Task: estimate the DFT-PBEsol result for the (100) face of ferrous selenate (FeSeO4) (Pmn2_1, orthorhombic) (11.9 Å slab) (remark: not the ground state).
Answer: surface energy 0.40 J/m²

Task: estimate the hybrid DFT (HSE06) result for ScAuCuGa(110) (F-43m, cubic) (11.2 Å slab) (remark: doubtful: it includes the strain energy of another functional's geometry).
Answer: surface energy 1.25 J/m²

Q: What does r2SCAN+D3(BJ)-ATM+SOC give for TiV2Ir(110) (F-43m, cubic) (4.3 Å slab) (remark: doubtful: it includes the strain energy of another functional's geometry)?
A: The surface energy is 2.86 J/m².

Q: What does rVV10 give for BaIrCu(100) (C2/m, monoclinic) (5.3 Å slab) (remark: doubtful: it includes the strain energy of another functional's geometry)?
A: The surface energy is 0.69 J/m².

Task: estimate the MACE-MPA-0 (machine-learned potential) result for Co3Pt5(110) (P4/mmm, tetragonal) (7.6 Å slab).
Answer: surface energy 2.09 J/m²

Q: What does hybrid DFT (HSE06) give for Fe4PtPd2Ni3(110) (P4mm, tetragonal) (5.5 Å slab) (remark: doubtful: it includes the strain energy of another functional's geometry)?
A: The surface energy is 1.77 J/m².

Task: estimate the DFT (r2SCAN) result for Mg2Y3Sc(101) (P4/mmm, tetragonal) (10.4 Å slab).
Answer: surface energy 1.08 J/m²

Q: What does hybrid DFT (HSE06) give for SrAuCuGe2(100) (I-4m2, tetragonal) (10.9 Å slab) (remark: doubtful: it includes the strain energy of another functional's geometry)?
A: The surface energy is 0.94 J/m².

Q: What does DFT (r2SCAN) give for the (010) surface of Ag2AlTe3 (Cc) (19.9 Å film)?
A: The surface energy is 0.37 J/m².

Q: What does DFT (r2SCAN) give for RbLiO(010) (Pnma, orthorhombic) (8.7 Å slab)?
A: The surface energy is 0.69 J/m².

Q: What does DFT-PBEsol give for HfTiCu(101) (P4/mmm, tetragonal) (11.7 Å slab)?
A: The surface energy is 2.31 J/m².

Task: estimate the hybrid DFT (HSE06) result for CaMgF4(110) (C2/c, monoclinic) (9.6 Å slab).
Answer: surface energy 0.64 J/m²

Task: estimate the DFT-PBEsol result for the (001) face of zinc diarsenide (ZnAs2) (P4_32_12, tetragonal) (9.7 Å slab).
Answer: surface energy 0.44 J/m²

Task: estimate the PET-OMat-S (machine-learned potential) result for the (110) surface of Ba2SrIn (I-4) (10.0 Å film).
Answer: surface energy 0.30 J/m²

Q: What does SOGGA give for Ta4GaGeC2(11-20) (P-6m2, hexagonal) (7.9 Å slab) (remark: doubtful: it includes the strain energy of another functional's geometry)?
A: The surface energy is 2.91 J/m².

Q: What does SG4 give for the (010) surface of Ag2AsSe3 (Imm2) (6.0 Å film) (remark: doubtful: it includes the strain energy of another functional's geometry)?
A: The surface energy is 0.19 J/m².

Q: What does SevenNet-0 (machine-learned potential) give for the (10-11) surface of Ca4Ag2Ga (R-3m) (8.8 Å film)?
A: The surface energy is 0.44 J/m².

Task: estimate the mBEEF result for the (11-20) surface of BaHfAs2 (R-3m) (8.0 Å film) (remark: doubtful: it includes the strain energy of another functional's geometry).
Answer: surface energy 0.63 J/m²

Q: What does hybrid DFT (HSE06) give for ordered Si1.5Ge0.5C(110) (Pmn2_1, orthorhombic) (8.9 Å slab) (remark: doubtful: it includes the strain energy of another functional's geometry)?
A: The surface energy is 1.80 J/m².

Q: What does PET-MAD-S 1.6 (machine-learned potential) give for Heusler ZrNi2In(110) (Fm-3m, cubic) (6.6 Å slab)?
A: The surface energy is 1.69 J/m².

Q: What does hybrid DFT (HSE06) give for HfWTi2O8(010) (Cmmm, orthorhombic) (10.0 Å slab) (remark: doubtful: it includes the strain energy of another functional's geometry)?
A: The surface energy is 0.54 J/m².

Task: estimate the DFT-PBEsol result for the (010) face of dimanganese boride (Mn2B) (Fddd, orthorhombic) (5.3 Å slab) (remark: doubtful).
Answer: surface energy 3.82 J/m²

Q: What does MACE-MPA-0 (machine-learned potential) give for the (001) surface of TiNb2Ru6Al3 (Immm) (6.5 Å film)?
A: The surface energy is 2.34 J/m².

Task: estimate the N12 result for Pt7Sn3(100) (C2/m, monoclinic) (15.2 Å slab) (remark: doubtful: it includes the strain energy of another functional's geometry).
Answer: surface energy 1.06 J/m²